Task: estimate the PBEsol result for Co incorporated on the Ru sublattice (CoRu) (8-fold site) in Hf3 Ru2 [P3̄, #147] (1 in 12) (remark: doubtful: it includes the strain energy of another functional's geometry).
Answer: substitution energy -0.44 eV

Q: What does r2SCAN+D3(BJ) give for a freestanding sheet of Hf1 Pt1 Se3 Te1 [Pm, #6] (2 layers)?
A: The mean distance to the nearest neighbour is 2.571 Å, the height between the outermost atoms is 9.573 Å and the mean spacing of the layers is 6.186 Å.